## ordered AlAs0.75Sb0.25 [I-42m, tetragonal]
MS2 results
remark: doubtful
effective mass of electrons: 0.26 m_e

## hexagonal niobium diboride, -1% [0001] uniaxial strain
r2SCAN meta-GGA results
basal-plane ρλ: 6.314 10⁻¹⁶ Ω m²
ρλ product along [001]: 5.765 10⁻¹⁶ Ω m²
E(ε) − E(0): 1.025 meV/atom
uniaxial stress (tension positive): -3.401 GPa

## Si2CSn [Fmm2, orthorhombic], +1% [001] uniaxial strain
DFT (PBEsol) results
calculated band-gap energy: 0.00 eV

## ordered Sc0.5Al0.5N [P4/mmm, tetragonal], -1.5% [110] uniaxial strain
DFT (PBE) results
calculated smallest valence-to-conduction band gap at the same k-point: 0.674 eV